First-principles data

We ran r2SCAN on Ni$_{2}$Rh$_{5}$Pt [I4/mmm, #139] and found that its Bader volume averaged over Ni sites is 10.2 Å³, its Bader volume averaged over Rh sites is 14.1 Å³ and its Bader volume averaged over Pt sites is 16.0 Å³.
When Sr$_{3}$Mn$_{2}$IrO$_{9}$ [P$\bar{3}$m1, #164] is calculated with r²SCAN+U, the Mn atomic magnetic moment μ(Mn) is 3.31 Bohr magnetons and the Ir atomic magnetic moment μ(Ir) is -0.96 Bohr magnetons.
We ran r²SCAN+rVV10 on CaGdCuTeSe$_{2}$ [Cmcm, #63] and found that its nearest-neighbour Cu–Se distance is 2.44 angstrom, its nearest-neighbour Cu–Te distance is 2.62 angstrom, its nearest-neighbour Gd–Se distance is 2.88 angstrom and its nearest-neighbour Ca–Se distance is 3.01 angstrom.
We ran r2SCAN on YMgCu$_{10}$ [Pmmm, #47] and found that its average net Bader charge per Y atom is 1.75 e, its average net Bader charge per Mg atom is 1.59 e and its average net Bader charge per Cu atom is -0.33 e.